Q: What does PET-OMAD-S (machine-learned potential) give for Ta4ZnTlC2 (space group P-6m2)?
A: The G_Hill is 85.93 GPa, the aggregate Young's modulus Y (VRH) is 221.1 GPa, the single-crystal elastic constant C11 is 278.5 GPa, the single-crystal elastic constant C12 is 107.1 GPa, the single-crystal elastic constant C13 is 128.4 GPa and the single-crystal elastic constant C33 is 268.8 GPa.

Task: estimate the DFT (r2SCAN) result for TiPdNi₂Ge₂ (space group P4mm).
Answer: single-crystal elastic constant C13 131.7 GPa, single-crystal elastic constant C33 266.5 GPa, single-crystal elastic constant C44 45.36 GPa, highest spin magnetic moment among all atomic sites 0.485 Bohr magnetons, Poisson's ratio (Voigt–Reuss–Hill average) 0.346 and longitudinal acoustic velocity (polycrystalline average) 5.291 km/s

Q: What does MACE-MPA-0 (machine-learned potential) give for EuNi₄Sb₂ (space group P4₂/mnm)?
A: The mean atomic volume is 17.0 Å^3/atom.

Q: What does TASK give for LiGeNO (space group Pmmn)?
A: The computed VBM–CBM gap is 3.31 eV.

Q: What does DFT (r2SCAN) give for Ta₂Mo₄C₃ (space group C2/m) (-0.8% equibiaxial strain in (001))?
A: The electronic DOS in a window of about ±0.2 eV centered on the Fermi energy is 0.414 states/eV per atom, the E_strain is 2.478 meV atom⁻¹ and the mean in-plane stress σ∥ (positive = tensile) is -3.977 GPa.

Task: estimate the v2-sregTM result for RbLi2CrO4 (space group I-42m) (spins alternating (001) planes).
Answer: magnetization M 0.00 Bohr magnetons per atom

Task: estimate the PBEsol+DMFT result for Sc₂CrCu₉ (space group P4/mmm).
Answer: highest long-lived on-site d-electron moment in the paramagnetic (PM) phase 4.221 Bohr magnetons and highest instantaneous on-site magnetic moment of the d electrons 4.316 Bohr magnetons

Task: estimate the r2SCAN+D3(BJ) result for dicalcium nitride (space group R3̄m).
Answer: electronic DOS in a window of about ±0.2 eV centered on the Fermi energy 0.267 states/eV per atom and Fermi velocity averaged over the Fermi surface 5.144 10⁵ m/s

Q: What does DFT-PBEsol give for CaMo₂O₄ (space group I4₁/amd)?
A: The mean atomic volume is 11.4 Å^3/atom.

Task: estimate the DFT-PBEsol result for BaVO₃ (space group P2₁/m).
Answer: magnetization M 0.20 Bohr magnetons per atom

Task: estimate the PBEsol+DMFT result for TaNb₂Cr₂N₅ (space group Imm2).
Answer: highest long-lived on-site d-electron moment in the paramagnetic (PM) phase 2.605 Bohr magnetons and highest instantaneous on-site magnetic moment of the d electrons 2.952 Bohr magnetons

Q: What does DFT-PBEsol give for K₂NaLaF₆ (space group I4/m)?
A: The D_calc is 3.330 g/cc, the mean distance to the closest neighbouring atom is 2.373 Å, the unit-cell parameter a is 6.232 Å, the c-axis lattice parameter is 9.093 Å and the mean distance between the potassium site and the 8 closest atoms is 2.927 Å.

Q: What does PET-OMAD-S (machine-learned potential) give for ScIn₂Ga₂N₅ (space group Imm2)?
A: The lowest optical-branch frequency at the BZ center (negative for an imaginary mode) is 76.63 1/cm.

Q: What does DFT-PBEsol give for Ru₄Ga (space group I4/m)?
A: The formation enthalpy is 0.02 eV/atom.

Q: What does SevenNet-l3i5 (machine-learned potential) give for wolframite-type nickel molybdate (-1% equibiaxial strain in (001))?
A: The E_strain is 1.387 meV atom⁻¹ and the mean in-plane stress σ∥ (positive = tensile) is -2.005 GPa.

Task: estimate the r2SCAN+D3(BJ) result for ScHf₂As (space group Cmcm).
Answer: formation enthalpy -0.74 eV/atom